substitutional W on the Ti site in amorphous Ti42C17N41 (mean over sites) was studied in PBEsol on r2SCAN geometries (remark: not checked against measurements; a learned potential made the glass; sites were chosen for an easy hop of the host's atom), where its binding energy to a neighboring Ti vacancy (positive = attractive) equals 0.11 eV, its vacancy exchange barrier with a neighboring Ti vacancy equals 2.09 eV and its activation energy of the vacancy hop relative to that of Ti itself (difference in barriers minus vacancy binding) equals 0.61 eV.